Calculated properties

## FrNa2SbS4 (space group I-42m)
r2SCAN+rVV10 results
calculated least direct gap: 2.79 eV
calculated band gap with spin-orbit coupling: 2.66 eV
calculated least direct gap with spin-orbit coupling: 2.68 eV

## Hf3Pd4Sb4 (space group I-42m)
HSE06 hybrid DFT results
calculated least direct gap: 1.30 eV
calculated band gap with spin-orbit coupling: 0.77 eV
calculated least direct gap with spin-orbit coupling: 1.24 eV

## MgRbHF₂ (space group P4/mmm, tetragonal)
r2SCAN meta-GGA results
calculated least direct gap: 6.30 eV

## lithium protactinium sulfide (LiPaS₃) (space group C2/m, monoclinic)
HSE06 hybrid DFT results
calculated least direct gap: 2.95 eV
calculated band gap with spin-orbit coupling: 2.75 eV
calculated least direct gap with spin-orbit coupling: 2.75 eV

## Al₂Si₂O₉H₄ (space group Cc, monoclinic)
HSE06 hybrid DFT results
calculated least direct gap: 7.23 eV
calculated band gap with spin-orbit coupling: 7.14 eV

## Ag2Sc2ZrS6 (space group P-31m)
HSE06 hybrid DFT results
calculated least direct gap: 2.13 eV
calculated band gap with spin-orbit coupling: 1.71 eV

## Tl₂H₂Se (space group C2/m, monoclinic)
HSE06 hybrid DFT results
calculated least direct gap: 1.95 eV
calculated band gap with spin-orbit coupling: 1.10 eV
calculated least direct gap with spin-orbit coupling: 1.79 eV

## C10H16N2O7 (space group P1)
HSE06 hybrid DFT results
calculated least direct gap: 4.14 eV
calculated band gap with spin-orbit coupling: 4.14 eV

## erbium zirconium sulfide (Er₂ZrS₅) (space group Pnma, orthorhombic)
r2SCAN meta-GGA results
remark: 4f levels left out
calculated least direct gap: 1.59 eV

## lithium calcium tantalum oxide (Li₂CaTa₂O₇) (space group I4/mmm, tetragonal)
HSE06 hybrid DFT results
calculated least direct gap: 4.20 eV
calculated band gap with spin-orbit coupling: 3.65 eV
calculated least direct gap with spin-orbit coupling: 4.12 eV

## strontium nickel fluoride (SrNiF₅) (space group C2/c, monoclinic)
HSE06 hybrid DFT results
calculated least direct gap: 3.72 eV

## Mg₃P₂O₈ (space group P1̄, triclinic)
HSE06 hybrid DFT results
calculated least direct gap: 7.08 eV
calculated band gap with spin-orbit coupling: 7.06 eV